Calculated properties

gaseous CH2FCH=CH2, name: 3-fluoropropene
functional: r2SCAN-D4//ωB97X-D3(BJ)
remark: this method's mean absolute error is over its lab check's limit
vertical ionization energy: 9.96 eV

a-Si3N4 surface bearing 4.3 NH2 groups and 4.3 NH groups per nm², reaction BuCCH → C6H9* + H* (by C-H scission, opening one of the surface's Si-N bonds; BuCCH = 1-hexyne), 10 Pa gas pressure, 1.16 nm² cell
functional: transition-state theory on HSE06-D3(BJ)//r2SCAN+rVV10
remark: r2SCAN+rVV10 missed its lab check on sticking probabilities; its edge-sharing tetrahedra may be unusually reactive; one patch of a glass that a learned potential made; the product can fall back, so it assumes a further step that takes 1 s; the slab has a lower form
log10 of the net rate per site in s⁻¹, ignoring competing reactions (150 °C): -10.1
log10 of the net rate per site in s⁻¹, ignoring competing reactions (250 °C): -9.1
log10 of the net rate per site in s⁻¹, ignoring competing reactions (350 °C): -9.7
log10 of the net rate per site in s⁻¹, ignoring competing reactions (450 °C): -10.2

α-Al2O3, Ga–N complex (GaAl–NO), charge -1, atom: Ga with 1 N at 1.83 Å and 5 O at 1.92 to 2.13 Å, part of the defect
functional: r²SCAN
Bader charge of Ga (ground state): 1.88 e

gas-phase dissociative electron attachment e⁻ + Cu(NEtMe) → Cu + NEtMe⁻
functional: ωB97M-V//ωB97X-D3(BJ)
remark: not checked against measurements
thermochemical threshold energy at 0 K: 1.33 eV

Σ55 (756)[11-2] symmetric tilt grain boundary in fcc Rh
functional: GGA-PBEsol
remark: the same calculation in r2SCAN missed its lab check
grain boundary energy: 1.341 J/m²

C at the Σ11 (113)[1-10] STGB in bcc Mo, 1 solute atom per 0.99 nm²
functional: GGA-PBEsol
remark: only its sign in r2SCAN was checked against measurements
Rice-Wang change in the work of separation per solute atom (negative if embrittling) (solute at its most stable site on either fracture surface): 0.73 eV

gas-phase DI process e⁻ + VO(OH)2 → 2e⁻ + VO(OH)⁺ + OH
functional: PBE0-D3(BJ)//ωB97X-D3(BJ)
remark: not checked against measurements
thermochemical threshold energy at 0 K: 12.71 eV

a-InGaZnO4 with OH coverage of 6.9 nm⁻², O atom (in AlClHO; bonded to H and Al, and to Zn of the surface) of the adsorbed product of the step O-AlCl2* + H2O → O-AlCl(OH)* + HCl (earlier: AlCl3 monomer binds at O-H and loses Cl as HCl), surface coverage 0.86 nm⁻²
functional: HSE06 ΔSCF on r2SCAN+rVV10 geometries
remark: not checked against measurements; one small patch, and a learned potential made the glass; the surface is metastable, as it has a lower form; the product may have lower forms
core-level O 1s binding-energy shift (relative to O bonded to 2 H in gaseous H2O): -3.25 eV